Calculated properties

crystal	symmetry	system	theory	substitution energy [eV]
In2Ga3AlSbAs5	Cm	Ge substituting for In (next to 2 As and 2 Sb), 1 in 6	MACE-MPA-0+D3(BJ) (machine-learned potential)	0.3